| compound | space group | method | result |
|---|---|---|---|
| Ba$_{4}$SrAu$_{2}$O$_{8}$ | I4/mmm, #139 | r2SCAN shifted to the HSE06 gap | static refractive index n(0) 2.11; optical permittivity ε$_{opt}$ 4.44; RI at 589 nm 2.17; double refraction at long wavelengths 0.211; 589 nm birefringence 0.251; Abbe number V$_{d}$ 22 |
| CoH$_{2}$Br$_{2}$ | C2/m, #12 | r2SCAN+U+rVV10 | closest H–H contact distance 0.74 angstrom; d$_{NN}$(Co–Br) 2.60 angstrom |
| RhAu$_{4}$ | I4/m, #87 | r2SCAN | width of the hyperbolic region 0.00 eV; mean imaginary part of the interband dielectric function from 800 to 2500 nm 29 |
| Pd$_{3}$Pt$_{3}$Sn$_{2}$ | Pmmm, #47 | r2SCAN | ⟨q$_{Bader}$⟩(Pd) -0.18 e; ⟨q$_{Bader}$⟩(Pt) -0.54 e; ⟨q$_{Bader}$⟩(Sn) 1.07 e |
| Pd$_{4}$Pt$_{3}$Zn$_{2}$ | C2/m, #12 | r2SCAN | mean imaginary part of the interband dielectric function from 800 to 2500 nm 62 |
| Li2Fe(AsO4)(CO3) | P21/m | r2SCAN+U shifted to the HSE06 gap | static refractive index n(0) 1.73; optical permittivity ε$_{opt}$ 2.99; RI at 589 nm 1.77; double refraction at long wavelengths 0.112; 589 nm birefringence 0.124; Abbe number V$_{d}$ 27 |
| Ti6CuP2 | P-62m | r2SCAN | heat of formation -0.77 eV per atom |
| YGeSb | Cmcm, #63 | r2SCAN | closest Ge–Ge contact distance 2.59 angstrom; closest Sb–Sb contact distance 2.97 angstrom; d$_{NN}$(Y–Ge) 3.08 angstrom |
| Hf$_{4}$Co$_{4}$Si$_{7}$ | I4/mmm, #139 | r2SCAN | Hf 5d partial density of states at the Fermi level per eV per Hf atom 0.46; Co 3d partial density of states at the Fermi level per eV per Co atom 0.53; Si 3p partial density of states at the Fermi level per eV per Si atom 0.12 |
| Sr$_{3}$Pt$_{8}$Ag | R3m, #160 | r2SCAN | volume 19.2 A^3/atom |
| CrIrGa$_{2}$ | Fm$\bar{3}$m, #225 | r2SCAN | magnetization M 0.83 μ_B/atom |
| CrGeSbO$_{6}$ | P4$_{2}$nm, #102 | r2SCAN+U | conduction-band effective mass parallel to the ab plane 0.38 m_0; electron m* (∥ c) 0.37 m_0 |